Within DFT (r2SCAN), Mg2Hf2Ti (space group I4/mmm) (remark: metallic, and in good metals electrons carry most of the heat) is found to have a bulk-to-shear modulus ratio of 1.55, a longitudinal sound velocity of 4.32 km s⁻¹, a vt of 2.55 km s⁻¹, a Debye-averaged speed of sound of 2.82 km s⁻¹, a θ_Debye of 303 K and a minimum lattice thermal conductivity of 0.68 W/mK.

Sr4Rh2HfO9 (space group P321) was studied in DFT (r2SCAN), where its bulk-to-shear modulus ratio equals 2.11, its longitudinal sound velocity equals 5.26 km s⁻¹, its vt equals 2.83 km s⁻¹, its Debye-averaged speed of sound equals 3.16 km s⁻¹, its θ_Debye equals 392 K and its minimum lattice thermal conductivity equals 1.1 W/mK.

VMoNiIr (space group Pmmm) was studied in DFT (r2SCAN) (remark: metallic, and in good metals electrons carry most of the heat), where its bulk-to-shear modulus ratio equals 2.13, its longitudinal sound velocity equals 6.01 km s⁻¹, its vt equals 3.23 km s⁻¹, its Debye-averaged speed of sound equals 3.61 km s⁻¹, its θ_Debye equals 454 K and its minimum lattice thermal conductivity equals 1.2 W/mK.

Within DFT (r2SCAN), Nb2FeSi3 (space group P63/mmc) (remark: metallic, and in good metals electrons carry most of the heat) is found to have a bulk-to-shear modulus ratio of 1.60, a longitudinal sound velocity of 7.84 km s⁻¹, a vt of 4.57 km s⁻¹, a Debye-averaged speed of sound of 5.07 km s⁻¹, a θ_Debye of 640 K and a minimum lattice thermal conductivity of 1.7 W/mK.

Sr2CaPN (space group P4/mmm) was studied in DFT (r2SCAN), where its bulk-to-shear modulus ratio equals 1.23, its longitudinal sound velocity equals 5.80 km s⁻¹, its vt equals 3.62 km s⁻¹, its Debye-averaged speed of sound equals 3.99 km s⁻¹, its θ_Debye equals 411 K and its minimum lattice thermal conductivity equals 0.87 W/mK.

Y2RuPt (space group P4/mmm) was studied in DFT (r2SCAN) (remark: metallic, and in good metals electrons carry most of the heat), where its bulk-to-shear modulus ratio equals 2.61, its longitudinal sound velocity equals 4.36 km s⁻¹, its vt equals 2.20 km s⁻¹, its Debye-averaged speed of sound equals 2.46 km s⁻¹, its θ_Debye equals 269 K and its minimum lattice thermal conductivity equals 0.66 W/mK.

Ca3TiNb3N8 (space group R-3m) was studied in DFT (r2SCAN) (remark: metallic, and in good metals electrons carry most of the heat), where its bulk-to-shear modulus ratio equals 1.38, its longitudinal sound velocity equals 8.58 km s⁻¹, its vt equals 5.21 km s⁻¹, its Debye-averaged speed of sound equals 5.76 km s⁻¹, its θ_Debye equals 739 K and its minimum lattice thermal conductivity equals 2.0 W/mK.

rhombohedral SbI3 (space group R-3) was studied in r2SCAN+rVV10, where its bulk-to-shear modulus ratio equals 1.69, its longitudinal sound velocity equals 2.15 km s⁻¹, its vt equals 1.23 km s⁻¹, its Debye-averaged speed of sound equals 1.37 km s⁻¹, its θ_Debye equals 118 K and its minimum lattice thermal conductivity equals 0.22 W/mK.

Ta5Mo4Rh (space group P4/mmm) was studied in DFT (r2SCAN) (remark: metallic, and in good metals electrons carry most of the heat), where its bulk-to-shear modulus ratio equals 2.99, its longitudinal sound velocity equals 5.02 km s⁻¹, its vt equals 2.41 km s⁻¹, its Debye-averaged speed of sound equals 2.71 km s⁻¹, its θ_Debye equals 317 K and its minimum lattice thermal conductivity equals 0.84 W/mK.

Within DFT (r2SCAN), EuCuAs (space group P63/mmc) (remark: metallic, and in good metals electrons carry most of the heat) is found to have a bulk-to-shear modulus ratio of 1.45, a longitudinal sound velocity of 4.18 km s⁻¹, a vt of 2.51 km s⁻¹, a Debye-averaged speed of sound of 2.77 km s⁻¹, a θ_Debye of 299 K and a minimum lattice thermal conductivity of 0.67 W/mK.

TiTaIr2 (space group P4/mmm) was studied in DFT (r2SCAN) (remark: metallic, and in good metals electrons carry most of the heat), where its bulk-to-shear modulus ratio equals 2.46, its longitudinal sound velocity equals 5.04 km s⁻¹, its vt equals 2.59 km s⁻¹, its Debye-averaged speed of sound equals 2.90 km s⁻¹, its θ_Debye equals 347 K and its minimum lattice thermal conductivity equals 0.92 W/mK.

Within DFT (r2SCAN), NbW3Mo4 (space group Pmmm) (remark: metallic, and in good metals electrons carry most of the heat) is found to have a bulk-to-shear modulus ratio of 2.14, a longitudinal sound velocity of 5.81 km s⁻¹, a vt of 3.12 km s⁻¹, a Debye-averaged speed of sound of 3.48 km s⁻¹, a θ_Debye of 411 K and a minimum lattice thermal conductivity of 1.1 W/mK.

Within DFT (r2SCAN), FePd4Ag (space group Pmmm) (remark: metallic, and in good metals electrons carry most of the heat) is found to have a bulk-to-shear modulus ratio of 3.88, a longitudinal sound velocity of 4.49 km s⁻¹, a vt of 1.97 km s⁻¹, a Debye-averaged speed of sound of 2.22 km s⁻¹, a θ_Debye of 268 K and a minimum lattice thermal conductivity of 0.77 W/mK.

La3Si4 (space group Immm) was studied in DFT (r2SCAN) (remark: metallic, and in good metals electrons carry most of the heat), where its bulk-to-shear modulus ratio equals 1.59, its longitudinal sound velocity equals 5.23 km s⁻¹, its vt equals 3.06 km s⁻¹, its Debye-averaged speed of sound equals 3.39 km s⁻¹, its θ_Debye equals 350 K and its minimum lattice thermal conductivity equals 0.76 W/mK.

CoCu3Ga6 (space group P3m1) was studied in DFT (r2SCAN) (remark: metallic, and in good metals electrons carry most of the heat), where its bulk-to-shear modulus ratio equals 2.03, its longitudinal sound velocity equals 5.00 km s⁻¹, its vt equals 2.73 km s⁻¹, its Debye-averaged speed of sound equals 3.04 km s⁻¹, its θ_Debye equals 373 K and its minimum lattice thermal conductivity equals 0.99 W/mK.

Within DFT (r2SCAN), CaAu2GaAl (space group P4/nmm) (remark: metallic, and in good metals electrons carry most of the heat) is found to have a bulk-to-shear modulus ratio of 3.18, a longitudinal sound velocity of 3.78 km s⁻¹, a vt of 1.78 km s⁻¹, a Debye-averaged speed of sound of 2.00 km s⁻¹, a θ_Debye of 219 K and a minimum lattice thermal conductivity of 0.55 W/mK.

CaIn2O4 (space group Fd-3m) was studied in DFT (r2SCAN), where its bulk-to-shear modulus ratio equals 3.32, its longitudinal sound velocity equals 5.87 km s⁻¹, its vt equals 2.72 km s⁻¹, its Debye-averaged speed of sound equals 3.07 km s⁻¹, its θ_Debye equals 376 K and its minimum lattice thermal conductivity equals 1.1 W/mK.

Within DFT (r2SCAN), YSc3Rh2 (space group Pmc21) (remark: metallic, and in good metals electrons carry most of the heat) is found to have a bulk-to-shear modulus ratio of 5.79, a longitudinal sound velocity of 4.31 km s⁻¹, a vt of 1.61 km s⁻¹, a Debye-averaged speed of sound of 1.83 km s⁻¹, a θ_Debye of 198 K and a minimum lattice thermal conductivity of 0.55 W/mK.

Within DFT (r2SCAN), Sc3Re2Si4 (space group C2/c) (remark: metallic, and in good metals electrons carry most of the heat) is found to have a bulk-to-shear modulus ratio of 1.74, a longitudinal sound velocity of 6.16 km s⁻¹, a vt of 3.52 km s⁻¹, a Debye-averaged speed of sound of 3.91 km s⁻¹, a θ_Debye of 460 K and a minimum lattice thermal conductivity of 1.1 W/mK.

Mn2(AsO4)(OH) (space group Pnnm) was studied in r2SCAN+U, where its bulk-to-shear modulus ratio equals 2.51, its longitudinal sound velocity equals 5.52 km s⁻¹, its vt equals 2.82 km s⁻¹, its Debye-averaged speed of sound equals 3.16 km s⁻¹, its θ_Debye equals 399 K and its minimum lattice thermal conductivity equals 1.1 W/mK.

Within DFT (r2SCAN), AgPO4 (space group C2/c) is found to have a bulk-to-shear modulus ratio of 1.55, a longitudinal sound velocity of 3.85 km s⁻¹, a vt of 2.27 km s⁻¹, a Debye-averaged speed of sound of 2.51 km s⁻¹, a θ_Debye of 312 K and a minimum lattice thermal conductivity of 0.81 W/mK.

Within DFT (r2SCAN), La3Mg2In4 (space group C2/m) (remark: metallic, and in good metals electrons carry most of the heat) is found to have a bulk-to-shear modulus ratio of 1.41, a longitudinal sound velocity of 4.00 km s⁻¹, a vt of 2.42 km s⁻¹, a Debye-averaged speed of sound of 2.67 km s⁻¹, a θ_Debye of 260 K and a minimum lattice thermal conductivity of 0.52 W/mK.

CuAgIn (space group Ima2) was studied in DFT (r2SCAN) (remark: metallic, and in good metals electrons carry most of the heat), where its bulk-to-shear modulus ratio equals 2.91, its longitudinal sound velocity equals 3.84 km s⁻¹, its vt equals 1.86 km s⁻¹, its Debye-averaged speed of sound equals 2.09 km s⁻¹, its θ_Debye equals 241 K and its minimum lattice thermal conductivity equals 0.63 W/mK.

BaAg2GeTe4 (space group I222) was studied in r2SCAN+rVV10, where its bulk-to-shear modulus ratio equals 2.40, its longitudinal sound velocity equals 2.77 km s⁻¹, its vt equals 1.43 km s⁻¹, its Debye-averaged speed of sound equals 1.61 km s⁻¹, its θ_Debye equals 151 K and its minimum lattice thermal conductivity equals 0.31 W/mK.